compound	system	method	remark	number of Bader electrons that the electrode gains from the defect	Bader charge of the La atom [e]
La on Ta's site in a stack of amorphous Ta2O5 between TiN(001) electrodes with 5.2 more O per nm²	2.9 Å from the electrode's outer plane at interface 1, at a site bonded to 1 N + 6 O, 8.6×10¹³ per cm²	HSE06	one site in one model	-0.54	2.24